We ran DFT (PBEsol) on ditantalum pentoxide (Ta2O5) (I4/mmm) (remark: doubtful: it includes the strain energy of another functional's geometry) and found that its energy relative to the Pmmn phase is 153.4 meV per atom.